Computed values

Task: estimate the r2SCAN with HSE06 band edges result for the interface between largely disordered CrY and a-Al₂O₃ (remark: a learned potential made the glass; doubtful).
Answer: hole barrier 5.297 eV

Task: estimate the r2SCAN with HSE06 band edges result for the interface between crystalline Mo₃Ru and a-HfO₂, with 4.5 O/nm² at the interface (remark: a learned potential made the glass; doubtful).
Answer: hole barrier 3.536 eV

Task: estimate the r2SCAN with HSE06 band edges result for CaSi on amorphous ZrO2 (remark: a learned potential made the glass; doubtful).
Answer: hole barrier 4.342 eV

Q: What does r2SCAN with hybrid band edges give for amorphous Al0.8Hf0.2O1.6 on 4H-SiC (remark: a learned potential made the glass)?
A: The hole barrier is 2.717 eV.